With PBE+D3, we obtain for triclinic Mg₂Cd₂ZnHgTe₆ (space group P1) (remark: doubtful: it includes the strain energy of another functional's geometry) a ΔHf of -0.5 eV atom⁻¹.

With GFN1-xTB (tight binding), we obtain for orthorhombic Ga₄P₂AsSb (space group Amm2) (lattice parameters set to In₄P₂AsSb values) a Hill-averaged shear modulus GH of 23.96 GPa, an isotropic Young's modulus in the Voigt–Reuss–Hill (VRH) scheme of 55.58 GPa, a Poisson's ratio (Voigt–Reuss–Hill average) of 0.160, a vL (polycrystal) of 3.898 km s⁻¹, a vt (polycrystal) of 2.481 km s⁻¹ and a θD from elastic constants of 265.4 K.

With DFT (r2SCAN), we obtain for rhombohedral GeScSbTe₄ (space group R3m) a computed Eg of 0.0 eV.

With PET-MAD-S 1.6 (machine-learned potential), we obtain for tetragonal In₃PSb₂ (space group I-4m2) (+1.5% equibiaxial strain in (001)) a wavenumber of the lowest-lying optical phonon at the Brillouin zone centre (negative if imaginary) of 40.57 cm^-1.

With PBE+D3(BJ), we obtain for trigonal Al₄N₃P (space group P3m1) (remark: doubtful) a density of states N(E) averaged over approximately EF ± 0.4 eV of 0.375 states/eV per atom.

Calculations on CaV2O6 (space group Fm-3m) (on the lattice of CaTa2O6) with PBE+U yield a net spin moment of 0.0 Bohr magnetons per atom.

Calculations on In2TlScI6 (space group Fm-3m) (at 8 GPa) with SevenNet-0 (machine-learned potential) yield a V/N of 35 Å³/atom.

Calculations on westerveldite (FeAs) (at 10 gigapascals) with DFT (r2SCAN) (remark: doubtful) yield a density of states N(E) averaged over approximately EF ± 0.2 eV of 0.087 states/eV per atom.

Calculations on monoclinic InAl₃N₄ (space group Pm) (+4.5% equibiaxial strain in (001), other strain components zero) with PET-OMat-S (machine-learned potential) yield a strain energy of 54.86 meV per atom and a mean in-plane stress (negative in compression) of 15.01 GPa.

Calculations on monoclinic Ta₅WN₃ (space group Cm) (-1% equibiaxial strain in (100)) with DFT (r2SCAN) yield a longest N–neighbour distance in the first coordination sphere of 2.174 angstrom and an εzz (z normal to the (100) plane) of 0.852 %.

Calculations on trigonal NbZr₂O₆ (space group P-3m1) with DFT-PBEsol yield a density of states N(E) averaged over approximately EF ± 0.2 eV of 0.705 states/eV per atom, a Hill-averaged shear modulus GH of 96.85 GPa, an isotropic Young's modulus in the Voigt–Reuss–Hill (VRH) scheme of 258.7 GPa, an elastic tensor component C11 of 390.7 GPa, an elastic tensor component C12 of 178.4 GPa and an elastic tensor component C13 of 222.2 GPa.

Calculations on hexagonal Ni₂NBr (space group P-6m2) with DFT-PBEsol yield a computed Eg of 0.0 eV.